When a neutral Cu interstitial in KVS2O8 (C2/m) (36-atom cell, from the pure elements) is calculated with DFT-PBEsol, the E_form is 2.27 eV.
When a neutral vacancy on the Cu sublattice (site 3 of 5) in Ti-Ru-Cu compound Ti6RuCu5 (P4mm, No. 99) (48-atom cell, chemical potentials of the pure elements) is calculated with PET-OMat-S (machine-learned potential), the E_form is 1.20 eV.
When a neutral interstitial O atom in Cs2PbCl6 (cesium lead chloride) (P-3, No. 147) (27-atom cell, chemical potentials of the pure elements) is calculated with PBEsol+D3 (remark: doubtful: it includes the strain energy of another functional's geometry), the E_form is 0.18 eV.
We ran SOGGA on a neutral Y-on-Sc antisite defect in Y3Sc2InN6 (yttrium scandium indium nitride) (P-3m1, No. 164) (36-atom cell, chemical potentials of the pure elements) (remark: doubtful: it includes the strain energy of another functional's geometry) and found that its E_form is 0.10 eV.